First-principles data

1. amorphous Ga-Zn-O with Ga:Zn = 2:1, Ga atom (bonded to 4 O; 3.49 Å from the defect) at an O vacancy holding one H (charge -1; as H on metal; the missing O was bonded to 2 Ga and 1 Zn; nearest metals Ga at 1.3 Å, Ga at 2.0 Å, Zn at 2.1 Å, Ga at 3.1 Å and Ga at 3.3 Å): LAK on r2SCAN geometries (remark: such values missed their lab check; a learned potential made the glass; metals trap two of the electrons, and in HSE06 such forms are almost never as stable as charge +1) quadrupole coupling C_Q of ⁷¹Ga -9.9 MHz
2. low-density a-InGaZnO₄ (ρ = 4.75 g/cm³), Ga atom (bonded to 4 O at 1.83 to 1.89 Å), defect-free, quenched sample 4: r2SCAN with semicore states (remark: such values missed their lab check; a learned potential made the glass) quadrupole coupling C_Q of ⁷¹Ga 15.9 MHz
3. amorphous In-Ga-O with In:Ga = 2:1, Ga atom (bonded to 5 O at 1.86 to 2.04 Å), defect-free, quenched sample 2: HSE06 on r2SCAN geometries (remark: such values missed their lab check; a learned potential made the glass) quadrupole coupling C_Q of ⁷¹Ga 8.3 MHz
4. non-crystalline In–Ga–Zn oxide with [In]:[Ga]:[Zn] = 1:1:2, Ga atom (bonded to 4 O; 3.98 Å from the defect) at interstitial H (charge +1; as a hydroxyl; nearest metals Zn at 2.4 Å, Zn at 2.6 Å, Zn at 2.9 Å, In at 2.9 Å and In at 3.4 Å): LAK on r2SCAN geometries (remark: such values missed their lab check; a learned potential made the glass) quadrupole coupling C_Q of ⁷¹Ga -9.6 MHz